Simulation summary

According to PBEsol ΔSCF on r2SCAN geometries, an Al atom (bonded to 4 O at 1.76 to 1.79 Å; 5.3 Å into the amorphous Al2O3 from the electrode's outer plane) in a stack of a-Al₂O₃ with W(110) top and bottom electrodes (remark: atoms' shifts narrowly missed their lab check; one small model of the interface; the stack has a lower, rebuilt form; the shift's zero is unsure by a few tenths of an eV; the frozen core made Al's shifts 12% off in test molecules) has an Al 2p binding energy shift relative to the average in amorphous Al₂O₃ at 3 to 5.5 Å from the metal of -0.03 eV, an initial-state Al 2p CLS relative to the average line 3 to 5.5 Å into the amorphous Al₂O₃ from the metal of -0.30 eV and an Al 2p binding-energy shift due to final-state effects (reference: average line in amorphous Al₂O₃, 3 to 5.5 Å from the metal) of 0.27 eV.

At the r2SCAN+rVV10//rev-vdW-DF2 level, the reaction Mo((CH3)3CN)2(N(CH3)2)2* → Mo((CH3)3CN)2(CH3NCH2)(N(CH3)2)* + H* on Mo(110) precovered with 11.4 Si per nm² (cell cross-section 1.75 nm^2) (remark: the same calculation in rev-vdW-DF2 missed its lab check on clean surfaces' barriers; the surface itself rearranges; the barrier may be too high, as the path starts above the reactants' lowest state) shows an energy barrier for the surface reaction from the adsorbed initial state of 1.26 eV.

According to optB88-vdW//rev-vdW-DF2, the reaction cyclo[CCCH2CH2CCCH2CH2]* → cyclo[CCCH2CH2CCCH2CH]* + H* on Ir(211) (remark: the same calculation in rev-vdW-DF2 missed its lab check) has an energy barrier for the surface reaction from the adsorbed initial state of 0.66 eV.

According to RPBE//rev-vdW-DF2, the reaction Ru(PF3)5* → Ru(PF3)4* + PF3* on Ru(0001) precovered with 3.8 N per nm² (1.59 nm² cell) (remark: the barrier may be too high, as the path starts above the reactants' lowest state; further bonds break past the saddle; the reactant is unbound in this method, so this means little) has an energy barrier for the surface reaction from the adsorbed initial state of 2.68 eV.